DFT results

Compound & Symmetry & System & Theory & Remark & Result \\
\hline
dehydrated a-SiO2 surface carrying free OH groups (1.4 per nm²) alongside strained, exposed Si atoms & - & N atom (bonded to 2 H and C, and to Si of the surface) of intact adsorbed aniline, at a coverage of 0.69/nm² & r2SCAN ΔSCF on r2SCAN+rVV10 geometries & not checked against measurements; one small patch, and a learned potential made the glass; the surface is metastable, as it has a lower form & ΔEB(N 1s) relative to N bound to 2 H and C in aniline vapor 2.34 eV; initial-state part of the N 1s shift (relative to N bonded to 2 H and C in gaseous aniline) 3.15 eV; final-state (screening) part of the N 1s shift (relative to N bonded to 2 H and C in gaseous aniline) -0.81 eV \\
monoclinic HfO2(010) between TiN(001) electrodes with 3.7 more O per nm² & - & N atom (bonded to 5 Ti at 2.08 to 2.19 Å; 2.9 Å from the defect's centre; in the electrode's outer plane) at F on N's site (in the electrode's outer plane) in a stack & LAK ΔSCF on r2SCAN geometries & atoms' shifts narrowly missed their lab check; one small model of the interface & change in the same atom's N 1s binding energy on introducing the defect -0.17 eV \\
bare Rh(111) & - & N atom (in C8H24N4Ta; bonded to 2 C and Ta, and to Rh of the surface; one of 2 alike) of reacted Ta(NMe2)5 (split into C8H24N4Ta (on Rh) and C2H6N (on Rh)), coverage 1.01 per nm² & r2SCAN ΔSCF on r2SCAN+rVV10 geometries & not checked against measurements; other products may be lower & N 1s XPS chemical shift vs. the mean for inequivalent N atoms bonded to 2 C and Ta in gas-phase Ta[N(CH3)2]5 (adsorbate-free surface work function added) 0.67 eV; initial-state part of the N 1s shift (relative to N bonded to 2 C and Ta in gaseous Ta(NMe2)5, the mean over its unlike such atoms, after adding the adsorbate-free surface's work function) 2.99 eV; final-state (screening) part of the N 1s shift (relative to N bonded to 2 C and Ta in gaseous Ta(NMe2)5, the mean over its unlike such atoms, after adding the adsorbate-free surface's work function) -2.32 eV \\
amorphous HfO2 bearing 6.7 OH groups per square nanometer & - & N atom (in C8H25N4Sn; bonded to 2 C and Sn, and to Hf of the surface) of reacted Sn(NMe2)4 (turned into C8H25N4Sn (with H from the slab, on Hf and O)), at a coverage of 0.84/nm² & HSE06 ΔSCF on r2SCAN+rVV10 geometries & not checked against measurements; one small patch, and a learned potential made the glass; other products may be lower & XPS chemical shift of N 1s relative to nitrogen bonded to 2 C and Sn in gaseous tetrakis(dimethylamino)tin -0.63 eV \\
beta-Si3N4 & - & Si vacancy next to a P-on-Si substitution, charge -3, atom: N with 2 Si at 1.61 to 1.62 Å, 1.9 Å from the defect & r2SCAN ΔSCF & such values missed their lab check & nitrogen 1s core-electron binding energy minus its value at the same site in the defect-free lattice -4.01 eV; N 1s binding energy minus its site-averaged value in the defect-free lattice -3.91 eV; initial-state N 1s binding-energy shift with respect to the corresponding site in the pristine crystal -3.87 eV; final-state term of the N 1s CLS (referenced to the equivalent site in the defect-free bulk) -0.14 eV \\
monoclinic ZnGaInO4 & P2/m & Sn-on-Ga substitution next to a N-on-O substitution, Ga and Zn ordered in rows, charge 0, on the O site with 2 Ga at 1.88 to 2.15 Å and 2 Zn at 1.97 Å, atom: N with 1 Ga at 1.88 Å, 2 Zn at 1.95 to 1.96 Å and 1 Sn at 2.06 Å, part of the defect & HSE06 ΔSCF on r2SCAN geometries & such values missed their lab check & N 1s XPS chemical shift vs. N on the O site (q = -1) 0.80 eV \\
bare NiAl (110) substrate & - & N atom (bonded to 2 C and Al) of intact adsorbed Al(NMe2)3, at a coverage of 1.08/nm² & RPBE ΔSCF on r2SCAN+rVV10 geometries & not checked against measurements; the hole is probably overscreened in this small cell & core-level N 1s binding-energy shift (relative to N bonded to 2 C and Al in gaseous Al(NMe2)3, after adding the adsorbate-free surface's work function) -1.16 eV \\
GaN with Si3N4 films on its polar faces & - & N atom (bonded to 2 Si at 1.75 to 1.78 Å and 1 Ga at 1.98 Å; 2.7 Å from the defect's centre; 1.3 Å into the amorphous Si3N4 from the interface at the Ga face (0001) of GaN) at an N vacancy (charge -1; 1.5 Å into the amorphous Si3N4 from the interface at the Ga face (0001) of GaN) in a stack & HSE06 ΔSCF & atoms' shifts narrowly missed their lab check; one small model of the interface; a bond of the stack has broken; includes this model's interface dipole & N 1s CLS vs. the mean BE in the defect-free GaN interior -0.75 eV \\